crystal & space group & case & functional & remark & result \\
\hline
Pd$_4$SeS$_7$ & R3, no. 146 & - & PBE & - & density of electronic states g(E) within roughly 0.4 eV on either side of the Fermi level 0.567 states/eV per atom \\
Sn$_2$VNb$_5$ & P$\bar{4}$m2, no. 115 & - & PBE & doubtful & density of electronic states g(E) within roughly 0.4 eV on either side of the Fermi level 1.124 states/eV per atom \\
Hf3C2N & Immm & - & PBEsol & - & density of electronic states g(E) within roughly 0.4 eV on either side of the Fermi level 0.187 states/eV per atom \\
TaNbP2 & Pmm2 & - & PBEsol & - & density of electronic states g(E) within roughly 0.4 eV on either side of the Fermi level 0.242 states/eV per atom \\
Mo$_2$WTaSe$_8$ & P3m1, no. 156 & Br$_\text{Se}$ (site 5 of 8), 1 of 24 replaced & PBE+D3(BJ) & - & density of electronic states g(E) within roughly 0.4 eV on either side of the Fermi level 0.157 states/eV per atom \\
TiHfN$_2$ & P3m1, no. 156 & O$_\text{N}$ (site 4 of 6), 5.56% O substitution & PBEsol & - & density of electronic states g(E) within roughly 0.4 eV on either side of the Fermi level 0.361 states/eV per atom \\
CrTiN2 & P4/mmm & - & PBE & doubtful: the average over energy may be far from the value at the Fermi level itself, and can even change the other way & density of electronic states g(E) within roughly 0.4 eV on either side of the Fermi level 0.412 states/eV per atom; spin polarization near the Fermi level -0.07 % \\
Ni$_3$CoZr$_2$Si$_4$ & C222, no. 21 & - & LDA & - & density of electronic states g(E) within roughly 0.4 eV on either side of the Fermi level 0.630 states/eV per atom; spin polarization near the Fermi level -1.68 %; largest single-site spin moment (m$_{max}$) 0.444 Bohr magnetons \\
briartite (FeCu$_2$GeS$_4$) & - & Fe$_\text{Ge}$ (q = 0), 32 atoms per supercell & PBEsol & not the ground state & density of electronic states g(E) within roughly 0.4 eV on either side of the Fermi level 0.529 states/eV per atom; spin polarization near the Fermi level -36.59 %; net spin magnetic moment per cell 19.06 Bohr magnetons; largest single-site spin moment (m$_{max}$) 3.108 Bohr magnetons \\
Co$_2$FeMnP$_2$ & Pmn2$_1$, no. 31 & - & r2SCAN & - & density of electronic states g(E) within roughly 0.4 eV on either side of the Fermi level 0.403 states/eV per atom; spin polarization near the Fermi level -38.87 %; largest single-site spin moment (m$_{max}$) 3.066 Bohr magnetons \\
C49 titanium disilicide & - & - & PBEsol & - & density of electronic states g(E) within roughly 0.4 eV on either side of the Fermi level 0.283 states/eV per atom \\
SnTi$_2$ZrTe$_8$ & P2/m, no. 10 & In$_\text{Sn}$, 1 of 4 replaced & PBE+D3(BJ) & - & density of electronic states g(E) within roughly 0.4 eV on either side of the Fermi level 0.512 states/eV per atom \\